Calculated properties

Compound & Space group & Case & Functional & Remark & Result \\
\hline
Ag2ZnGeTe4 & I-4 & holes & r2SCAN+SOC & The undoped crystal's own electrons and holes change the coefficient by 10 μV/K or more up to 10¹⁹ per cm³ at 600 K and up to 10¹⁹ at 900 K, and the second set's often at heavier doping and lower temperature too. Those values, of which some even have their sign reversed, hang on the gap, and on giving electrons and holes the same relaxation time. r2SCAN usually makes a gap too narrow. HSE06 gives these bands a gap of 0.72 eV & Seebeck coefficient at 900 K (doping 1e+18 per cm³) -14 μV/K; Seebeck coefficient at 900 K (doping 1e+19 per cm³) 154 μV/K; Seebeck coefficient at 900 K (doping 1e+20 per cm³) 213 μV/K; Seebeck coefficient at 900 K (doping 1e+21 per cm³) 89 μV/K \\
W3Te2Se4 & P-6m2, no. 187 & conduction-band electrons & HSE06+SOC & - & Seebeck coefficient at 900 K (doping 1e+18 per cm³) -441 μV/K; Seebeck coefficient at 900 K (doping 1e+19 per cm³) -446 μV/K; Seebeck coefficient at 900 K (doping 1e+20 per cm³) -259 μV/K; Seebeck coefficient at 900 K (doping 1e+21 per cm³) -103 μV/K \\
CaBeB2O5 & P21/c, no. 14 & hole carriers & r2SCAN+SOC & The holes are so heavy that they may hop rather than move in bands, which the calculation assumes & Seebeck coefficient at 900 K (doping 1e+18 per cm³) 855 μV/K; Seebeck coefficient at 900 K (doping 1e+19 per cm³) 657 μV/K; Seebeck coefficient at 900 K (doping 1e+20 per cm³) 458 μV/K; Seebeck coefficient at 900 K (doping 1e+21 per cm³) 261 μV/K \\
CaMgS2 & R-3m, no. 166 & hole carriers & r2SCAN+SOC & - & Seebeck coefficient at 900 K (doping 1e+18 per cm³) 708 μV/K; Seebeck coefficient at 900 K (doping 1e+19 per cm³) 511 μV/K; Seebeck coefficient at 900 K (doping 1e+20 per cm³) 321 μV/K; Seebeck coefficient at 900 K (doping 1e+21 per cm³) 161 μV/K \\
SrPtSi & P213 & holes & r2SCAN+SOC & The undoped crystal's own electrons and holes change the coefficient by 10 μV/K or more up to 10²¹ per cm³ at 300 K, up to 10²¹ at 600 K and up to 10²¹ at 900 K, and the second set's often at heavier doping and lower temperature too. Those values hang on the overlap, and on giving electrons and holes the same relaxation time. HSE06 gives these bands no gap & Seebeck coefficient at 900 K (doping 1e+18 per cm³) 21 μV/K; Seebeck coefficient at 900 K (doping 1e+19 per cm³) 21 μV/K; Seebeck coefficient at 900 K (doping 1e+20 per cm³) 21 μV/K; Seebeck coefficient at 900 K (doping 1e+21 per cm³) 22 μV/K \\
GeAsP & P21, no. 4 & hole carriers & HSE06+SOC & - & Seebeck coefficient at 900 K (doping 1e+18 per cm³) 698 μV/K; Seebeck coefficient at 900 K (doping 1e+19 per cm³) 501 μV/K; Seebeck coefficient at 900 K (doping 1e+20 per cm³) 306 μV/K; Seebeck coefficient at 900 K (doping 1e+21 per cm³) 133 μV/K \\
MgZn2P2 & P-3m1, no. 164 & conduction-band electrons & HSE06+SOC & - & Seebeck coefficient at 900 K (doping 1e+18 per cm³) -632 μV/K; Seebeck coefficient at 900 K (doping 1e+19 per cm³) -437 μV/K; Seebeck coefficient at 900 K (doping 1e+20 per cm³) -248 μV/K; Seebeck coefficient at 900 K (doping 1e+21 per cm³) -103 μV/K \\
Ba(BrO3)2 & C2/c, no. 15 & conduction-band electrons & r2SCAN+SOC & - & Seebeck coefficient at 900 K (doping 1e+18 per cm³) -751 μV/K; Seebeck coefficient at 900 K (doping 1e+19 per cm³) -553 μV/K; Seebeck coefficient at 900 K (doping 1e+20 per cm³) -354 μV/K; Seebeck coefficient at 900 K (doping 1e+21 per cm³) -157 μV/K \\
K2SrBe2F8 & R-3m, no. 166 & hole carriers & HSE06+SOC & The holes are so heavy that they may hop rather than move in bands, which the calculation assumes & Seebeck coefficient at 900 K (doping 1e+18 per cm³) 924 μV/K; Seebeck coefficient at 900 K (doping 1e+19 per cm³) 726 μV/K; Seebeck coefficient at 900 K (doping 1e+20 per cm³) 528 μV/K; Seebeck coefficient at 900 K (doping 1e+21 per cm³) 331 μV/K \\
h-BN & - & conduction-band electrons & HSE06+SOC & - & Seebeck coefficient at 900 K (doping 1e+18 per cm³) -628 μV/K; Seebeck coefficient at 900 K (doping 1e+19 per cm³) -430 μV/K; Seebeck coefficient at 900 K (doping 1e+20 per cm³) -240 μV/K; Seebeck coefficient at 900 K (doping 1e+21 per cm³) -97 μV/K \\
W3MoSe4S4 & P-6m2, no. 187 & hole carriers & HSE06+SOC & - & Seebeck coefficient at 900 K (doping 1e+18 per cm³) 466 μV/K; Seebeck coefficient at 900 K (doping 1e+19 per cm³) 347 μV/K; Seebeck coefficient at 900 K (doping 1e+20 per cm³) 175 μV/K; Seebeck coefficient at 900 K (doping 1e+21 per cm³) 92 μV/K \\
InSnSbSe & R3m, no. 160 & conduction-band electrons & HSE06+SOC & - & Seebeck coefficient at 900 K (doping 1e+18 per cm³) 19 μV/K; Seebeck coefficient at 900 K (doping 1e+19 per cm³) 13 μV/K; Seebeck coefficient at 900 K (doping 1e+20 per cm³) -41 μV/K \\
Na2MgGeO4 & Pc, no. 7 & hole carriers & r2SCAN+SOC & The holes are so heavy that they may hop rather than move in bands, which the calculation assumes & Seebeck coefficient at 900 K (doping 1e+18 per cm³) 886 μV/K; Seebeck coefficient at 900 K (doping 1e+19 per cm³) 688 μV/K; Seebeck coefficient at 900 K (doping 1e+20 per cm³) 489 μV/K; Seebeck coefficient at 900 K (doping 1e+21 per cm³) 292 μV/K \\
PtSe & P42/mmc, no. 131 & conduction-band electrons & r2SCAN+SOC & The undoped crystal's own electrons and holes change the coefficient by 10 μV/K or more up to 10¹⁸ per cm³ at 300 K, up to 10¹⁹ at 600 K and up to 10²⁰ at 900 K, and the second set's often at heavier doping and lower temperature too. Those values, of which some even have their sign reversed, hang on the gap, and on giving electrons and holes the same relaxation time. r2SCAN usually makes a gap too narrow. HSE06 gives these bands a gap of 1.07 eV & Seebeck coefficient at 900 K (doping 1e+18 per cm³) 24 μV/K; Seebeck coefficient at 900 K (doping 1e+19 per cm³) -7 μV/K; Seebeck coefficient at 900 K (doping 1e+20 per cm³) -155 μV/K; Seebeck coefficient at 900 K (doping 1e+21 per cm³) -97 μV/K \\
Hf2Ni2GaBi & I-42d, no. 122 & hole carriers & r2SCAN+SOC & The undoped crystal's own electrons and holes change the coefficient by 10 μV/K or more up to 10¹⁹ per cm³ at 600 K and up to 10²⁰ at 900 K, and the second set's often at heavier doping and lower temperature too. Those values, of which some even have their sign reversed, hang on the gap, and on giving electrons and holes the same relaxation time. HSE06 gives these bands a gap of 0.42 eV & Seebeck coefficient at 900 K (doping 1e+18 per cm³) -86 μV/K; Seebeck coefficient at 900 K (doping 1e+19 per cm³) 19 μV/K; Seebeck coefficient at 900 K (doping 1e+20 per cm³) 304 μV/K; Seebeck coefficient at 900 K (doping 1e+21 per cm³) 155 μV/K \\
weberite-type La3TaO7 & - & hole carriers & r2SCAN+SOC & - & Seebeck coefficient at 900 K (doping 1e+18 per cm³) 770 μV/K; Seebeck coefficient at 900 K (doping 1e+19 per cm³) 571 μV/K; Seebeck coefficient at 900 K (doping 1e+20 per cm³) 373 μV/K; Seebeck coefficient at 900 K (doping 1e+21 per cm³) 179 μV/K \\